1. trigonal CoAs2O6 (P-31m): r2SCAN+rVV10 net magnetization 0.00 μB/atom
2. hexagonal Sr3SbBO3 (P63/mmc): r²SCAN volume 21.1 Å^3/atom
3. Hg2WO4 (C2/c): DD-r2SCANH with spin-orbit coupling DD-r²SCANH E_g(min. direct) − E_g(fundamental) 0.14 eV
4. AgZnGa (F-43m): r²SCAN volume 18.5 Å^3/atom
5. orthorhombic CuGeAsSe(100) (Pmn21): r²SCAN surface energy 0.45 J/m^2
6. orthorhombic La5Sb4Te (Immm): r²SCAN E_form -1.63 eV atom⁻¹
7. rhombohedral VCu3Te3Se (R3m): HSE06 volume 25.7 Å^3/atom
8. triclinic Pb2P2O7 (P-1): HSE06 E_form -2.03 eV atom⁻¹
9. Ag2Al2TeS3 (C2): r²SCAN calculated density 4.39 g cm⁻³, decomposition energy (negative if stable) 49 meV/atom, cohesive energy 3.77 eV atom⁻¹
10. monoclinic HfSe2S (P21/m): HSE06 volume 24.1 Å^3/atom
11. tetragonal Ga3Ni4Mn(201) (P4/mmm): r²SCAN surface energy 1.67 J/m^2
12. rhombohedral BiSb3Te6 (R3m): r2SCAN+rVV10 net magnetization 0.00 μB/atom